First-principles data

Within HSE06, the magnesium-oxygen pair (Mg_Al–O_N) in 2H-AlN (lowest-energy structure taken separately for each charge) (remark: not checked against measurements) is found to have a lowest principal elastic dipole moment at charge +1 and EF = Ev (positive sign: defect expands the lattice) of 3.8 eV, an intermediate principal value of the elastic dipole tensor (positive = expansive) for charge state +1, Fermi level at the VBM of 4.0 eV and an elastic dipole tensor, max. principal value (q = +1, EF at VBM, > 0 for expansion) of 7.2 eV.

Within transition-state theory on rev-vdW-DF2//r2SCAN+rVV10, the reaction O-[C4H12NSi]* + HfCl4 → O-HfCl3* + [C4H12NSi]Cl* at a full inhibitor layer of bis(dimethylamino)dimethylsilane (bound by SiMe2(NMe2)2 + H* → SiC4H12N* + C2H7N; 2.0 per nm²), less one molecule per cell, on amorphous TiO2 with 4.1 OH per 100 Å² of surface (cell footprint 1.46 nm², gas pressure set to 10 Pa) (remark: not checked against measurements; a higher saddle may lie on the way; one patch of a glass that a learned potential made; with estimated vibrations) is found to have a log10[k(250 °C)/s⁻¹] for the adsorbed precursor state reacting of -1.7.